First-principles data

We ran PBEsol on HSE06 geometries on the Sc-Al pair (Sc_Hf–Al_Hf) in monoclinic hafnium(IV) oxide (space group P2₁/c, No. 14) (charge -1, spin 1/2, about C1 symmetry, nucleus: Hf with 7 O at 2.04 to 2.25 Å, 6.7 Å from the atom with the most spin) (remark: this charge is never the stable one; the isotropic part lacks core polarization) and found that its Hf-177 isotropic HFCC is 2.07 MHz and its dipolar ¹⁷⁷Hf hyperfine coupling constant T (A∥ = a_iso + 2T) is 0.30 MHz.

When C on O's site next to C on O's site in HfZrO4 (space group Pc) (polar orthorhombic phase, Hf and Zr in alternate (001) planes, charge -1, spin 1/2, on the O site with 2 Hf and 2 Zr at a mean 2.19 Å and the O site with 2 Hf and 2 Zr at a mean 2.19 Å, about C1 symmetry, nucleus: Hf with 6 O at 2.04 to 2.28 Å and 1 C at 2.48 Å, 3.55 Å from the atom with the most spin, mean of 2 alike) is calculated with HSE06 (remark: hardly checked against measurements for such a metal; this charge is never the stable one; the orbital term is left out, and may be large; the isotropic part lacks core polarization), the Hf-177 isotropic HFCC is 79.0 MHz and the dipolar ¹⁷⁷Hf hyperfine coupling constant T (A∥ = a_iso + 2T) is 5.51 MHz.

When the Hf-F pair (Hf_Al–F_O) in θ-aluminum(III) oxide (space group C2/m, No. 12) (charge -1, spin 1/2, on the O site with 3 Al at a mean 1.83 Å and the Al site with 6 O at a mean 1.93 Å, about C1 symmetry, nucleus: Hf with 5 O at 2.07 to 2.38 Å and 1 F at 2.20 Å, part of the defect and with the most spin) is calculated with HSE06 (remark: hardly checked against measurements for such a metal; the orbital term is left out, and may be large; the isotropic part lacks core polarization), the Hf-177 isotropic HFCC is 28.8 MHz and the dipolar ¹⁷⁷Hf hyperfine coupling constant T (A∥ = a_iso + 2T) is -15.0 MHz.

When Hf on Al's site next to Mg on Al's site in wurtzite AlN (space group P63mc) (charge +1, spin 1/2, about Cs symmetry, nucleus: Hf with 5 N at 2.01 to 2.92 Å, part of the defect, 5.03 Å from the atom with the most spin) is calculated with r2SCAN on HSE06 geometries (remark: the isotropic part lacks core polarization), the Hf-177 isotropic HFCC is 4.89 MHz and the dipolar ¹⁷⁷Hf hyperfine coupling constant T (A∥ = a_iso + 2T) is 0.61 MHz.